Simulation summary

We ran PBEsol on TiN: the TiN(001) surface with 1 Cl and 2 O added, and 1 N removed, structure b56a74 and found that its relative energy (starting structure = 0) is -3.67 eV.
We ran DFT-r2SCAN on LaIr2Al2 in P4/nmm and found that its calculated energy gap is 0.00 eV.
When the (11-21) face of InLaPt in P-62m is calculated with RPBE, the RPBE energy barrier for dissociative chemisorption of H2(g) is 0.17 eV, the ETS for H2 dissociation in RPBE is 0.17 eV and the dissociative chemisorption energy of H2 with fragments on neighbouring sites at the RPBE level is -0.23 eV.
We ran DFT-PBE on the (111) face of CsCl-type InY and found that its surface energy σ is 0.98 J m-2.
We ran r²SCAN+rVV10 on the (110) face of As2La3Sb in P4/nmm and found that its surface energy σ is 0.70 J m-2.
We ran DFT-r2SCAN on the (331) face of Au2CaLu in Fm-3m and found that its surface energy σ is 0.93 J m-2.
When Al2AsSb grown anion-first on Ge5Sn3 that is strained by −1.2% is calculated with DFT-PBEsol, the magnitude of the barrier-layer strain εb is 0.184 %.
When C11b PdZr2 is calculated with DFT-r2SCAN, the total magnetic moment per atom is 0.00 μ_B/atom.
When L12 Al3Ho is calculated with DFT-r2SCAN, the density ρ is 5.44 g/cm^3, the decomposition energy (negative if stable) is 13 meV atom⁻¹ and the density of states at the Fermi energy is 0.29 per eV per atom. Experimentally, Al3Ho (Pm-3m) has a density of 5.324 g/cm³ (cubic, X-ray density).
We ran r²SCAN with spin-orbit coupling on AsBe4GaTe4 in Imm2 and found that its valley splitting energy at the top of the valence band with the r2SCAN meta-GGA is 0.000 meV.
When the (101) face of orthorhombic RuScSi is calculated with PET-MAD (on structures that it relaxed, not DFT), the energy barrier for dissociating gaseous N2 on the surface from a machine learning force field (MLFF), with structures optimised by the same model is 0.15 eV and the activation energy for N2* dissociation (ML potential energies and geometries) is 1.47 eV.
When the (111) face of SbTh3 in Pm-3m is calculated with DFT-PBE, the surface energy σ is 0.93 J m-2.
We ran DFT-r2SCAN on MnP-type ruthenium monoarsenide and found that its density ρ is 9.60 g/cm^3, its decomposition energy (negative if stable) is 32 meV atom⁻¹, its cohesive energy (E_coh) is 4.89 eV atom⁻¹ and its density of states at the Fermi energy is 0.18 per eV per atom.
We ran r²SCAN+rVV10 on ClCu3I2 in Pnnm and found that its density ρ is 5.71 g/cm^3 and its cohesive energy (E_coh) is 3.06 eV atom⁻¹.
We ran DFT-PBEsol on ⅓ H + ⅓ OLi + ⅓ SH on the Si face of 3C-SiC(111) at −3% strain (remark: counted from the hydrogen-terminated face) and found that its change in surface stress is -0.488 N/m.
We ran DFT-r2SCAN on ScOsSi in Pnma and found that its total magnetic moment per atom is 0.00 μ_B/atom.
We ran PBE on OV⁰ in 3C-SiC with cap Ge+Ge and back C at (−2, −2, −2)% strain and found that its no-phonon line energy is 1.384 eV, its total Huang–Rhys factor S is 1.69 and its radiative lifetime is 25.2 ns.
When interstitial hydrogen in CsCuS2Zn in I-4m2 is calculated with the study of a defect (r²SCAN+rVV10, against HSE06's band edges), the mid-gap defect formation energy in the most favourable chemical-potential limit is 2.05 eV and the defect formation energy of interstitial hydrogen in the +1 charge state for EF at the top of the valence band is 0.71 eV.
When interstitial hydrogen in Gd5Ni2 in C2/c is calculated with DFT-r2SCAN, the interstitial hydrogen binding energy is 0.89 eV, the volume occupied by a single inserted H atom is -1.3 Å³ and the M_tot(host cell + one H atom) − M_tot(host cell) is -0.29 μB.
We ran DFT-r2SCAN on the (110) face of bcc tantalum metal and found that its surface energy σ is 2.57 J m-2. In the lab, Ta (bcc, Im-3m) shows a mean surface energy of 2.8 J/m².
We ran r²SCAN+rVV10 on the (0001) face of I2Na4Te in R-3m and found that its VBM depth below vacuum is 6.05 eV.
We ran r²SCAN+rVV10 on multilayer CO2Ti2 MXene and found that its average volume per atom is 10.8 Å3/atom.
We ran r²SCAN+rVV10 on the (110) surface of Heusler Ru2TiSn in Fm-3m and found that its work function φ is 4.45 eV.
We ran HSE06, as a correction to r²SCAN+rVV10 on the (001) face of CuPbS3Y in Pnma (against: CdTe) and found that its ionization energy (HSE06) is 4.61 eV and its HSE06 electron affinity is 2.12 eV.